First-principles data

monoclinic MgSiO3 (C2/m), (100) biaxial strain, ε = -3% | DFT (LDA) | avg. in-plane stress (+ = tension): -12.08 GPa
ideal beta-cristobalite GeO2, ε_biax = +2% in the (110) plane, all other strains zero | DFT (PBEsol) | avg. in-plane stress (+ = tension): 4.921 GPa
tetragonal CsSnI2Br (P4/mmm), ε_biax = +2.4% in the (001) plane, all other strains zero | DFT (LDA) | avg. in-plane stress (+ = tension): 1.172 GPa
rhombohedral OsAgS3 (R3c), (0001) biaxial strain, ε = +2% | SevenNet-l3i5 (machine-learned potential) | avg. in-plane stress (+ = tension): 3.239 GPa
orthorhombic AuZn2Ga2 (Ccc2), (010) biaxial strain, ε = -0.5% | DFT (PBE) (remark: doubtful) | avg. in-plane stress (+ = tension): -0.406 GPa
orthorhombic HfSiO4 (Fmmm), ε_biax = +2.4% in the (100) plane, all other strains zero | DFT (PBEsol) | avg. in-plane stress (+ = tension): 4.705 GPa
CaCu5-type GdCu5, (0001) biaxial strain, ε = +2% | MACE-MPA-0 (machine-learned potential) | avg. in-plane stress (+ = tension): 3.069 GPa
orthorhombic TiWO5 (Amm2), (001) biaxial strain, ε = +2.4% | DFT (r2SCAN) | avg. in-plane stress (+ = tension): 11.90 GPa
trigonal LaLuO3 (P3m1), (0001) biaxial strain, ε = -1.6% | DFT (PBEsol) | avg. in-plane stress (+ = tension): -4.729 GPa
tetragonal SnSi2Ge3 (I-4m2), (001) biaxial strain, ε = +3% | DFT (PBEsol) | avg. in-plane stress (+ = tension): 3.247 GPa
β-Ge3N4, ε_biax = +2.4% in the (0001) plane, all other strains zero | DFT (PBEsol) | avg. in-plane stress (+ = tension): 10.04 GPa
YTaO4 (I-4m2), +2.4% biaxial strain in the (001) plane, other dimensions held | DFT (r2SCAN) | avg. in-plane stress (+ = tension): 9.428 GPa
In4GaSb5 (Cm), +1.2% biaxial strain in the (001) plane | DFT (PBE) | avg. in-plane stress (+ = tension): 0.755 GPa
ZnCdSeTe (P3m1), +2% biaxial strain in the (11-20) plane, other dimensions held | DFT (PBEsol) | avg. in-plane stress (+ = tension): 2.133 GPa
tetragonal ordered W0.75Mo0.25O3 (P4mm), (001) biaxial strain, ε = -2% | DFT (PBEsol) | avg. in-plane stress (+ = tension): -8.639 GPa
orthorhombic ordered Ba0.5Sr0.5TiO3 (Amm2), ε_biax = +3% in the (001) plane, all other strains zero | DFT (PBE) | avg. in-plane stress (+ = tension): 9.311 GPa
L10 TiGa (P4/mmm), (001) biaxial strain, ε = +2.4% | DFT (PBEsol) (remark: doubtful) | avg. in-plane stress (+ = tension): 3.929 GPa
tetragonal Fe3Co2Ni (P4/mmm), (001) biaxial strain, ε = -3.6% | DFT (PBEsol) (remark: doubtful) | avg. in-plane stress (+ = tension): 0.174 GPa
cubic AgCuNiSn (F-43m), (001) biaxial strain, ε = +1.5% | DFT (PBE) (remark: doubtful) | avg. in-plane stress (+ = tension): 0.718 GPa
tetragonal ordered In0.2Ga0.8As0.4Sb0.6 (I-4m2), (001) biaxial strain, ε = +2.4% | DFT (PBEsol) | avg. in-plane stress (+ = tension): 1.795 GPa
NiAs-type AlP, (0001) biaxial strain, ε = +1% | DFT (r2SCAN) | avg. in-plane stress (+ = tension): 2.315 GPa
cubic Mn3CuZn4 (Im-3m), ε_biax = -3% in the (111) plane, all other strains zero | DFT (PBE) (remark: doubtful) | avg. in-plane stress (+ = tension): -9.675 GPa
hexagonal BP (P-6m2), (0001) biaxial strain, ε = +2% | rev-vdW-DF2 | avg. in-plane stress (+ = tension): 9.283 GPa
monoclinic Ge2BiSbTeSe4 (Cm), (100) biaxial strain, ε = -1.2% | DFT (PBEsol) | avg. in-plane stress (+ = tension): -1.461 GPa
trigonal In5AlAs6 (P3m1), (0001) biaxial strain, ε = -2.25% | DFT (LDA) | avg. in-plane stress (+ = tension): -3.062 GPa
orthorhombic ordered SrHf0.5Ti0.5O3 (Pmm2), ε_biax = +3% in the (100) plane, all other strains zero | DFT (PBEsol) | avg. in-plane stress (+ = tension): 8.714 GPa
CdHfAs2O8 (I-4m2), -2.4% biaxial strain in the (001) plane, other dimensions held | DFT (PBEsol) | avg. in-plane stress (+ = tension): -9.443 GPa
tetragonal TaAs (I41md), (001) biaxial strain, ε = -2.25% | DFT (PBE) | avg. in-plane stress (+ = tension): -7.385 GPa
orthorhombic ordered Sr0.5Ca0.5TiO3 (Cmcm), ε_biax = -2.25% in the (010) plane, all other strains zero | DFT (PBEsol) | avg. in-plane stress (+ = tension): -10.02 GPa
monoclinic CrAlB3 (Cm), ε_biax = -3% in the (001) plane, all other strains zero | DFT (PBEsol) | avg. in-plane stress (+ = tension): -19.81 GPa
trigonal Sn2GeSeTe2 (P-3m1), (0001) biaxial strain, ε = -1.6% | DFT (PBEsol) | avg. in-plane stress (+ = tension): -1.182 GPa
hexagonal LiPt2Sn (P63/mmc), (0001) biaxial strain, ε = +1.5% | DFT (PBE) | avg. in-plane stress (+ = tension): 2.996 GPa